According to r²SCAN+rVV10, tetragonal ZnLa<sub>5</sub>Se<sub>4</sub> [I4/mmm, tetragonal] has a Re ε<sub>r</sub> at 633 nm wavelength of -2.4 and an imaginary permittivity ε″ at 633 nm of 5.8.